First-principles data

r2SCAN+rVV10 with HSE06 band edges run on Ni₃B(001) [Pnma] on MgCN₂(011̄2) [R3̄m] (remark: this method failed a lab check: a barrier's change between two metals on one substrate) finished: electron Schottky barrier = 2.41 eV, hole Schottky barrier = 2.61 eV
r2SCAN+rVV10 run on Ta₂GaC(0001) [P6₃/mmc] on TaN(100) [Fm3̄m] finished: ideal work of separation (W_sep) = 3.88 J/m2, shortest interatomic distance across the interface = 2.19 Å, ΔΦ (Ta₂GaC relative to TaN) = 2.04 eV
r2SCAN+rVV10 run on BeTe(111)B [F4̄3m] on Al₂O₃(0001) [R3̄c] finished: ideal work of separation (W_sep) = 1.81 J/m2, shortest interatomic distance across the interface = 1.63 Å, interfacial dipole energy = 0.894 eV
HSE06 with r2SCAN's spin-orbit shift run on 1L-SnSe₂/1L-HfS₂ finished: theoretical band gap Eg of HfS₂ = 2.01 eV, theoretical band gap Eg of SnSe₂ = 1.45 eV
r2SCAN+rVV10 run on Cu(110) [Fm3̄m] on HfO₂(101) [P4₂/nmc], fit 3 finished: shortest interatomic distance across the interface = 2.02 Å, interfacial dipole energy = 0.592 eV
r²SCAN run on BaTaO3 (Pm-3m) finished: r²SCAN adhesion energy per unit area on copper (001) = 1.53 J/m2, r2SCAN wetting ratio with Cu(001) = 0.44
r2SCAN+rVV10 run on InGaAs₂(001) [P4̄m2] [zincblende (100)] on PdSe₂(001) [Pbca] finished: ideal work of separation (W_sep) = 0.655 J/m2, shortest interatomic distance across the interface = 2.79 Å, interfacial dipole energy = -0.191 eV
r2SCAN+rVV10 with HSE06 band edges run on TiN(100) [Fm3̄m] on AcOBr(001) [P4/nmm] (remark: this method failed a lab check: a barrier's change between two metals on one substrate) finished: electron Schottky barrier = 0.417 eV, hole Schottky barrier = 4.77 eV
r2SCAN+rVV10 run on I-42d CuGaS2(110) on P-4m2 Si3Ge(112) [diamond structure (110)] finished: ideal work of separation (W_sep) = 2.02 J/m2, shortest interatomic distance across the interface = 2.23 Å, interfacial dipole energy = -0.115 eV
r2SCAN+rVV10 with HSE06 band edges run on phosphorene on MoSe2 (remark: this method failed a lab check: barrier for holes) finished: valence-band offset (MoSe₂ minus phosphorene) = -0.235 eV
r2SCAN+rVV10 run on NbO₂(101) [I4₁/a] on CdS(112̄0) [P6₃mc] finished: ideal work of separation (W_sep) = 0.664 J/m2, shortest interatomic distance across the interface = 2.24 Å, interfacial dipole energy = -0.217 eV
r2SCAN+rVV10 run on Pt(001) on a baddeleyite-structured HfO₂(111) substrate finished: equilibrium interfacial distance d0 = 1.78 Å
r2SCAN+rVV10 run on GeTe(100) [Fm3̄m] on BN(0001) [P6₃/mmc] finished: ideal work of separation (W_sep) = 0.339 J/m2, shortest interatomic distance across the interface = 3.62 Å, interfacial dipole energy = 0.284 eV
r²SCAN run on a-ZrO₂ covered by Ta₃Pt (remark: a learned potential made the glass) finished: vacuum WF of the gate electrode with the dielectric removed = 4.09 eV, unrelaxed W_sep = 3.90 J/m2
HSE06 + spin-orbit coupling run on Al₀.₈₇₅Ga₀.₁₂₅As₀.₆₂₅Sb₀.₃₇₅/AlₓGa₁₋ₓSb (x = 0.875), coherently strained to (001)-oriented In₀.₆₈₇₅Ga₀.₃₁₂₅As finished: conduction-band offset (Al₀.₈₇₅Ga₀.₁₂₅Sb minus Al₀.₈₇₅Ga₀.₁₂₅As₀.₆₂₅Sb₀.₃₇₅) = 0.149 eV, valence-band offset (Al₀.₈₇₅Ga₀.₁₂₅As₀.₆₂₅Sb₀.₃₇₅ minus Al₀.₈₇₅Ga₀.₁₂₅Sb) = -0.433 eV, theoretical band gap Eg of Al₀.₈₇₅Ga₀.₁₂₅As₀.₆₂₅Sb₀.₃₇₅ = 1.42 eV, theoretical band gap Eg of Al₀.₈₇₅Ga₀.₁₂₅Sb = 1.14 eV
r2SCAN+rVV10 with HSE06 band edges run on R32 Ni3Se2(10-11) on P63/mmc BaAgSb(0001), fit 2 (remark: this method failed a lab check: a barrier's change between two metals on one substrate) finished: electron Schottky barrier = 0.813 eV, hole Schottky barrier = -0.458 eV
r2SCAN with hybrid band edges run on film of a-Sc₀.₇Nb₀.₃O₁.₈ on GaN (remark: a learned potential made the glass) finished: hole barrier height = 1.08 eV
r2SCAN+rVV10 run on Ag(111) [Fm3̄m] on MgO₂H₂(0001) [P3̄m1] finished: shortest interatomic distance across the interface = 2.38 Å, interfacial dipole energy = 0.921 eV
r2SCAN+rVV10 run on SrGa₄(103) [I4/mmm] on AlInN₂(110) [Pmc2₁] [wurtzite (10-10)] (remark: this method failed a lab check: work of separation) finished: ideal work of separation (W_sep) = 1.64 J/m2
HSE06 + spin-orbit coupling run on InₓGa₁₋ₓAs (x = 0.625)/In₀.₃₁₂₅Al₀.₁₈₇₅Ga₀.₅As₀.₅₆₂₅P₀.₄₃₇₅, coherently strained to (001)-oriented In₀.₃₇₅Al₀.₆₂₅As finished: conduction-band offset (In₀.₃₁₂₅Al₀.₁₈₇₅Ga₀.₅As₀.₅₆₂₅P₀.₄₃₇₅ minus In₀.₆₂₅Ga₀.₃₇₅As) = 0.584 eV, valence-band offset (In₀.₆₂₅Ga₀.₃₇₅As minus In₀.₃₁₂₅Al₀.₁₈₇₅Ga₀.₅As₀.₅₆₂₅P₀.₄₃₇₅) = 0.256 eV, theoretical band gap Eg of In₀.₆₂₅Ga₀.₃₇₅As = 0.557 eV, theoretical band gap Eg of In₀.₃₁₂₅Al₀.₁₈₇₅Ga₀.₅As₀.₅₆₂₅P₀.₄₃₇₅ = 1.40 eV
r2SCAN+rVV10 run on As₂Se₃(010) [P2₁/c] on MoSe₂(0001) [P6₃/mmc], fit 2 finished: ideal work of separation (W_sep) = 0.289 J/m2, shortest interatomic distance across the interface = 3.28 Å, interfacial dipole energy = -0.0123 eV
a dielectric-dependent hybrid + spin-orbit coupling run on SrHfO₃/PbTiₓGe₁₋ₓO₃ (x = 0.5), coherently strained to (001)-oriented KNbO₃ (remark: this method failed a lab check: barrier for electrons) finished: conduction-band offset (PbTi₀.₅Ge₀.₅O₃ minus SrHfO₃) = -1.79 eV
r2SCAN+rVV10 with HSE06 band edges run on P6/mmm YSi2(10-10) on P-4m2 AlInAs2(112) [zincblende (110)], fit 2 (remark: this method failed a lab check: a barrier's change between two metals on one substrate) finished: electron Schottky barrier = 0.480 eV, hole Schottky barrier = 0.918 eV
r²SCAN run on amorphous SiO₂/HfO₂ stack with an oxide layer whose cations are 50% aluminum and 50% beryllium (remark: a learned potential made the glass) finished: threshold voltage shift = 0.257 V, increase in total thickness (Δd) = 1.53 Å, energy per cation relative to the crystalline oxide = 0.467 eV
r2SCAN+rVV10 with HSE06 band edges run on I-42d CdSnP2(110) on F-43m CdS(110) finished: valence-band offset (CdSnP₂ minus CdS) = 1.03 eV, conduction-band offset (CdSnP₂ minus CdS) = 0.115 eV
r2SCAN+rVV10 with HSE06 band edges run on TiTc(110) [Pm3̄m] on InAs(110) [F4̄3m], fit 3 (remark: this method failed a lab check: a barrier's change between two metals on one substrate) finished: electron Schottky barrier = -0.597 eV, hole Schottky barrier = 0.888 eV
r2SCAN+rVV10 run on Cu₃VSe₄(110) [P4̄3m] on CuGaSe₂(110) [I4̄2d] finished: ideal work of separation (W_sep) = 0.683 J/m2, shortest interatomic distance across the interface = 2.30 Å, interfacial dipole energy = -0.224 eV
r2SCAN+rVV10 with HSE06 band edges run on ZrCl₂(0001) [R3m]/Si(111) [Fd3̄m] finished: valence-band offset (ZrCl₂ minus Si) = 0.346 eV, conduction-band offset (ZrCl₂ minus Si) = 0.598 eV
r²SCAN run on ScPdSn (P6̄2c, #190) finished: mean atomic volume = 19.4 Å3/atom
r2SCAN+rVV10 run on ZnSe₂(110) [Pa3̄] on AlSb(110) [F4̄3m], fit 2 finished: ideal work of separation (W_sep) = 0.963 J/m2, shortest interatomic distance across the interface = 2.47 Å, interfacial dipole energy = -0.149 eV
r2SCAN+rVV10 with HSE06 band edges run on monolayer α-In2Se3 (tetrahedral In down) on Ir(100) (remark: the sheet didn't stay whole; this method failed a lab check: a barrier's change between two contacts, against spectra) finished: electron Schottky barrier = 0.110 eV, hole Schottky barrier = 1.43 eV
r2SCAN+rVV10 run on ScTaO₄(010) [P2/c] on LiOH(001) [P4/nmm] finished: ideal work of separation (W_sep) = 0.961 J/m2, shortest interatomic distance across the interface = 1.71 Å, interfacial dipole energy = 2.71 eV